Calculated properties

Task: estimate the HSE06-D3(BJ)//r²SCAN+rVV10 with a ωB97M-V cluster correction result for the reaction O-H* + SnBr4 → O-SnBr3* + HBr (first ligand exchange) on α-cristobalite SiO2(101) at a hydroxyl coverage of 4.9 nm⁻² (one OH per silanol Si) (1.63 nm² supercell) (remark: not checked against measurements).
Answer: adsorption energy before reaction (negative if bound) -0.73 eV, reaction energy (from the separated reactants to the separated products) 0.31 eV, reaction energy (from the separated reactants to the adsorbed products, before desorption) -0.17 eV and desorption energy of the gaseous product 0.48 eV